According to DFT (PBEsol), F6MoRa in R-3m, rhombohedral ((11-20) plane strained biaxially by -2%) has a largest atomic spin magnetic moment of 1.668 Bohr magnetons, a strain-induced change in total energy of 4.853 meV per atom and an average in-plane stress (σxx + σyy)/2 (tensile > 0) of -2.336 GPa.
According to SCAN, AlCoMn2 in F-43m, cubic has a largest atomic spin magnetic moment of 3.599 Bohr magnetons.
According to r2SCAN meta-GGA, CaCu3O4 in Cmmm, orthorhombic (under uniaxial strain of -0.5% in the [010] direction) has a largest atomic spin magnetic moment of 0.572 Bohr magnetons, a strain-induced change in total energy of 0.307 meV per atom and a uniaxial stress σ (positive in tension) of -1.645 GPa.
According to r2SCAN meta-GGA, Ag2CoS4Sn in I-4, tetragonal ((001) plane strained biaxially by +1%) has a largest atomic spin magnetic moment of 2.356 Bohr magnetons, a strain-induced change in total energy of 0.692 meV per atom and an average in-plane stress (σxx + σyy)/2 (tensile > 0) of 0.491 GPa.
At the MGGAC level, ZnCuMo2O8 in P-1 (at 16 GPa) shows a largest atomic spin magnetic moment of 0.696 Bohr magnetons.
According to r2SCAN meta-GGA, HfO8Ti2V in C222, orthorhombic has a largest atomic spin magnetic moment of 0.938 Bohr magnetons.
At the DFT-LDA level, Cl6Na2Os in R-3, rhombohedral ((0001) plane strained biaxially by -1.5%) shows a largest atomic spin magnetic moment of 1.083 Bohr magnetons.
According to LDA+U, MnSb4Se7 in C2/m (spins parallel) has a largest atomic spin magnetic moment of 4.444 Bohr magnetons.